Calculated properties

| compound | space group | method | result |
|---|---|---|---|
| monoclinic NaSmCoWO6 | P21, #4 | r2SCAN+U | electron effective mass for density of states calculations 6.7 mₑ; conduction band effective density of states Nc at 300 K 4.3e+20 cm⁻³; spacing of the two lowest conduction bands in the spin channel of the CBM 0.04 eV; valence-band hole effective mass 5.4 mₑ; hole DOS effective mass 4.9 mₑ; valence-band effective DOS at 300 K 2.7e+20 cm⁻³ |
| orthorhombic Cs2TeS2 | Cmc21, #36 | r2SCAN+rVV10 | tellurium electric field gradient (Vzz) -95.5 ×10²¹ V/m²; electric field gradient asymmetry η at the tellurium nucleus 0.30; sulfur electric field gradient (Vzz) 21.6 ×10²¹ V/m²; electric field gradient asymmetry η at the sulfur nucleus 0.05; S quadrupolar coupling magnitude 36.3 MHz; highest nuclear quadrupole resonance frequency of sulfur 18.1 MHz |
| trigonal YFeSbO6 | P312, #149 | r2SCAN+U | E_VBM − E_VBM(opposite spin) 0.59 eV; fully spin-polarised energy range at the bottom of the conduction band 1.30 eV |
| orthorhombic PtSiSb | Pbca, #61 | DFT (r2SCAN) | E_form -0.52 eV per atom |
| monoclinic C14H15ClO2 | P21, #4 | r2SCAN+rVV10 | C44 4.9 GPa; C55 5.4 GPa; C66 3.5 GPa; C15 1.8 GPa; C25 2.1 GPa; C35 2.0 GPa |
| tetragonal ScCu6Si2 | P4/mmm, #123 | DFT (r2SCAN) | λ_dip (reflectance) 520 nm; reflectivity at the dip 42 % |
| MgNiPdF6 | P42nm | r2SCAN+U | C11 127 GPa; C12 107 GPa; C13 82.5 GPa; C33 193 GPa; C44 32.9 GPa; C66 93.1 GPa |
| Rb2GeOSe2 | P-1 | hybrid DFT (HSE06) | computed energy band gap 3.29 eV |
| trigonal Rb3ICl2 | P-3m1, #164 | r2SCAN+rVV10 shifted to the HSE06 gap | long-wavelength refractive index 1.62; electronic part of the relative permittivity (εel) 2.61; optical constant n at 589 nm 1.64; birefringence in the long-wavelength limit 0.007; optical birefringence at 589 nm 0.008; Abbe value 36 |
| monoclinic Sr3Al2Si4 | C2/m, #12 | DFT (r2SCAN) | ħω_p 3.73 eV; r.m.s. Fermi speed 6.08 ×10⁵ m/s; electrical resistivity times electron MFP 22.5 ×10⁻¹⁶ Ω m²; smallest principal plasma frequency 2.38 eV; maximum Drude plasma frequency 4.72 eV; product of bulk resistivity and mean free path (ρ0λ) along the optimal axis 14.9 ×10⁻¹⁶ Ω m² |
| Ca2Cu4GeSi | P-3m1 | DFT (r2SCAN) | mean atomic volume 18.1 Å³/atom |
| monoclinic HfNb5C4 | C2/m, #12 | DFT (r2SCAN) | E_form -0.65 eV per atom |